Calculated properties

The random-alloy phase of BiSbTe3 in R-3m, rhombohedral was studied in r2SCAN+rVV10, where its enthalpy of mixing equals 1.6 meV/atom, its solid-solution interaction parameter W equals 0.016 eV per shared site, its crystal density equals 6.98 g/cm^3 and its relative volume deviation from Vegard's law equals 0.0 %.
The random-alloy phase of Zr5Ge1.5Sb1.5 in P63/mcm, hexagonal was studied in r²SCAN, where its enthalpy of mixing equals 4.5 meV/atom, its solid-solution interaction parameter W equals 0.048 eV per shared site, its net spin magnetization equals 0.00 μB per atom, its crystal density equals 7.31 g/cm^3 and its relative volume deviation from Vegard's law equals 0.2 %.
Within r²SCAN, the random-alloy phase of Lu2Ti0.7Sn1.3O7 in Fd-3m, cubic is found to have an enthalpy of mixing of 3.9 meV/atom, a solid-solution interaction parameter W of 0.094 eV per shared site, a crystal density of 8.11 g/cm^3 and a relative volume deviation from Vegard's law of 0.4 %.
Within r2SCAN+U, the random-alloy phase of Ni0.25Fe0.75MoO4 in P2/c, monoclinic is found to have an enthalpy of mixing of 0.1 meV/atom, a solid-solution interaction parameter W of 0.003 eV per shared site, a net spin magnetization of 0.00 μB per atom, a crystal density of 5.45 g/cm^3 and a relative volume deviation from Vegard's law of -0.3 %.
Within r²SCAN, the random-alloy phase of (Ga0.979Lu0.021)2O3 in C2/m, monoclinic is found to have an enthalpy of mixing of 3.6 meV/atom, a solid-solution interaction parameter W of 0.437 eV per shared site, a crystal density of 6.01 g/cm^3 and a relative volume deviation from Vegard's law of 0.3 %.
Within r²SCAN, the random-alloy phase of Si0.733Tc0.267C in F-43m, cubic is found to have an enthalpy of mixing of 200.8 meV/atom, a solid-solution interaction parameter W of 2.054 eV per shared site, a net spin magnetization of 0.06 μB per atom, a crystal density of 4.46 g/cm^3 and a relative volume deviation from Vegard's law of 1.1 %.
Within r2SCAN+U, the random-alloy phase of Ni2Si0.5Ge0.5O4 in Fd-3m, cubic is found to have an enthalpy of mixing of 1.7 meV/atom, a solid-solution interaction parameter W of 0.047 eV per shared site, a net spin magnetization of 0.00 μB per atom, a crystal density of 5.69 g/cm^3 and a relative volume deviation from Vegard's law of 0.0 %.
Within r²SCAN, the random-alloy phase of ScInSi2O7 in C2/m, monoclinic is found to have an enthalpy of mixing of 2.1 meV/atom, a solid-solution interaction parameter W of 0.046 eV per shared site, a crystal density of 4.21 g/cm^3 and a relative volume deviation from Vegard's law of 0.1 %.
Within r²SCAN, a random alloy of Fe0.25Cd0.75Pt in P4/mmm is found to have an enthalpy of mixing of 48.6 meV/atom, a solid-solution interaction parameter W of 0.518 eV per shared site, a net spin magnetization of 0.48 μB per atom, a crystal density of 14.91 g/cm^3 and a relative volume deviation from Vegard's law of 0.8 %.
Within r2SCAN+rVV10, the random-alloy phase of Mo0.65Zr0.35S2 in R3m, rhombohedral is found to have an enthalpy of mixing of 81.1 meV/atom, a solid-solution interaction parameter W of 1.069 eV per shared site, a crystal density of 4.52 g/cm^3 and a relative volume deviation from Vegard's law of -0.9 %.
A random alloy of Sr2V0.25Sn0.75O4 in I4/mmm was studied in r2SCAN+U, where its enthalpy of mixing equals 3.4 meV/atom, its solid-solution interaction parameter W equals 0.126 eV per shared site, its net spin magnetization equals 0.00 μB per atom, its crystal density equals 5.58 g/cm^3 and its relative volume deviation from Vegard's law equals 0.3 %.
Within r2SCAN+rVV10, the random-alloy phase of AgIn(Te0.25Se0.75)2 in I-42d, tetragonal is found to have an enthalpy of mixing of 6.5 meV/atom, a solid-solution interaction parameter W of 0.069 eV per shared site, a crystal density of 5.81 g/cm^3 and a relative volume deviation from Vegard's law of -0.2 %.
Within r2SCAN+rVV10, the random-alloy phase of LaSbP (P fraction 0.511) in Fm-3m, cubic is found to have an enthalpy of mixing of 45.9 meV/atom, a solid-solution interaction parameter W of 0.367 eV per shared site, a crystal density of 5.72 g/cm^3 and a relative volume deviation from Vegard's law of 0.1 %.
Within r2SCAN+rVV10, the random-alloy phase of Cd0.625Pb0.375S in P63/mmc, hexagonal (remark: The cell didn't keep the structure that is given, since the atoms of one kind of site moved 0.66 Å together, its atoms lie 0.49 Å (rms) from their sites and it was strained by 34%, so its values are those of a distorted form) is found to have an enthalpy of mixing of -10.8 meV/atom, a solid-solution interaction parameter W of -0.093 eV per shared site, a crystal density of 6.70 g/cm^3 and a relative volume deviation from Vegard's law of -7.4 %.
Within r²SCAN, the random-alloy phase of Gd2Ti1.25Sn0.75O7 in Fd-3m, cubic is found to have an enthalpy of mixing of 4.8 meV/atom, a solid-solution interaction parameter W of 0.114 eV per shared site, a net spin magnetization of 0.00 μB per atom, a crystal density of 7.01 g/cm^3 and a relative volume deviation from Vegard's law of 0.1 %.
Within r²SCAN, the random-alloy phase of Hf0.925Si0.075O2 in P21/c, monoclinic is found to have an enthalpy of mixing of 38.9 meV/atom, a solid-solution interaction parameter W of 1.684 eV per shared site, a crystal density of 9.71 g/cm^3 and a relative volume deviation from Vegard's law of 1.3 %.